Ti3Mo2Cu5 in P3m1 by r²SCAN => near-Fermi-level density of states (DOS, window half-width ≈ 0.2 eV) 0.927 states/eV per atom
GaSBr, sheet by PBEsol+SOC => ionization potential (IP) 6.30 eV
pseudobrookite MgTi2O5, +3% biaxial strain in the (001) plane by rigid-ion Morse (force field) => E_strain 20.82 meV atom⁻¹, average in-plane stress (tensile positive) 9.042 GPa
zinc-blende AlSb, +3% biaxial strain in the (001) plane, other dimensions held by HSE06@PBE => calculated E_g^dir 1.533 eV; vs measured: unstrained AlSb (F-43m): smallest direct gap = 2.2 eV (Gamma-point gap)